First-principles data

When RuSi(100) grown on PbTe(100) is calculated with r²SCAN+rVV10 with HSE06 band edges, the valence band offset of RuSi with respect to PbTe is -0.0621 eV and the conduction band offset of RuSi with respect to PbTe is 0.249 eV. When Sb₂Te₃(0001) grown on Sr₃BiN(110) is calculated with r²SCAN+rVV10 with HSE06 band edges, the valence band offset of Sb₂Te₃ with respect to Sr₃BiN is -0.736 eV and the conduction band offset of Sb₂Te₃ with respect to Sr₃BiN is -1.25 eV.